Simulation summary

According to HSE06 + one-dimensional multiphonon theory, a substitutional Fe impurity at the Ga site in wurtzite gallium nitride (net spin 5 μB at charge 0 and 4 μB at charge -1) (remark: this level is far from its measurements; other routes probably dominate; such values missed their lab check badly, and real capture can be far faster) has an electron capture cross section by direct multiphonon emission at 300 K for the defect in charge state 0 of 4.2e-20 cm², an electron capture cross section by direct multiphonon emission at 150 K for the defect in charge state 0 of 6.3e-20 cm², an electron capture cross section by direct multiphonon emission at 450 K for the defect in charge state 0 of 3.2e-20 cm², a Cn (300 K, direct multiphonon capture, defect charge q = 0 before capture) of 1.1e-12 cm³/s and an Eσ for electron capture near 300 K, initial charge state q = 0 of -0.02 eV.
According to r2SCAN + one-dimensional multiphonon theory with HSE06 coupling, Pd on Si's site in beta-Si3N4 (P63/m) (net spin 2 μB at charge -2 and 1 μB at charge -3) (remark: one vibration describes it poorly; other routes probably dominate; such values missed their lab check badly, and real capture can be far faster) has a direct multiphonon hole capture cross-section at 300 K, charge state -3 of 1.1e-19 cm².